Calculated properties

| Crystal | System | Functional | Remark | Result |
|---|---|---|---|---|
| O interstitial in the interfacial region of amorphous Al2O3 on the (-201) surface of β-Ga2O3 | 0.7 Å into the β-Ga2O3 from interface 1, bonded to 3 Ga at charge +1, bonded to 3 Ga at charge -2 | TASK | one site in one model; the defect moves or rebonds away from this site; not converged with the cell's size; its depth differs with its charge; the same calculation in HSE06 missed its lab check | E(0/-2) − E_V(β-Ga2O3) 2.36 eV |
| H interstitial in the interfacial region of amorphous SiO2 on the (-201) surface of β-Ga2O3 | 5.2 Å into the β-Ga2O3 from interface 2, bonded to 1 O at charge +1, bonded to 2 Ga at charge -1 | TASK | one site in one model; one charge is only metastable; the H stays a proton, with its electrons on the stack's own atoms; its depth differs with its charge; the same calculation in HSE06 missed its lab check | E(+1/0) − E_V(β-Ga2O3) 4.27 eV |